{"compound": "rhombohedral Al₄NiPtRu₂", "space_group": "R3̄m", "method": "PET-OMat-S (machine-learned potential)", "volume [Å³/atom]": 13.3}
{"compound": "rhombohedral CoNiSi₃Ta", "space_group": "R3m", "system": "As dopant on a Si site (next to 3 Co and 1 Ni), 1 in 12", "method": "r2SCAN", "substitution energy [eV]": 0.86}
{"compound": "Ag₃F₇Mn", "system": "thin (010)-oriented layer, about 11 Å thick (on the ordered crystal's own axes), with Na for the outermost Ag", "method": "r2SCAN", "calculated band gap [eV]": 1.29}
{"compound": "orthorhombic AgCs₂S₄V", "space_group": "Fddd", "system": "Ti dopant on a vanadium site, 1 in 4", "method": "PBEsol", "substitution energy [eV]": -0.21}
{"compound": "rhombohedral Br₂CY₂", "space_group": "R3̄m", "system": "As dopant on a C site, 1 in 7", "method": "r2SCAN+D3(BJ)", "substitution energy [eV]": -1.73}
{"compound": "D022 Al₃V", "space_group": "I4/mmm", "system": "Pt dopant on an Al site (site 1 of 2), 1 in 27", "method": "BLYP", "remark": "doubtful: it includes the strain energy of another functional's geometry", "substitution energy [eV]": -0.24}
{"compound": "tetragonal Ca₂GaPt₄Zn₃", "space_group": "P4̄m2", "system": "neutral Zn-site vacancy (4-fold site), 30-atom cell", "method": "HSE06", "density of states within about 0.4 eV of the Fermi level [states/eV per atom]": 0.262}
{"compound": "α′-Ag₃In (111)", "space_group": "Pm3̄m", "system": "9.6 Å film", "method": "HSE06", "calculated band gap [eV]": 0.00}
{"compound": "monoclinic AgAuBaS₂", "space_group": "C2/m", "system": "neutral interstitial Ba, 30-atom cell", "method": "TASK", "calculated widest gap near the Fermi level [eV]": 1.528, "calculated gap between filled and empty levels [eV]": 1.528}
{"compound": "monoclinic Ag₂Cu₂O₆Te (010)", "space_group": "C2/m", "system": "8.8 Å film", "method": "HSE06", "remark": "not the ground state", "electron affinity [eV]": 3.83}
{"compound": "orthorhombic PbSc", "space_group": "Pnma", "method": "SCAN", "density of states within about 0.4 eV of the Fermi level [states/eV per atom]": 0.629}
{"compound": "tetragonal Nb₈Rh", "space_group": "I4/mmm", "system": "neutral Nb-site vacancy (next to 13 Nb and 1 Rh), 27-atom cell, Rh-rich", "method": "SevenNet-l3i5 (machine-learned potential)", "formation energy [eV]": 2.36}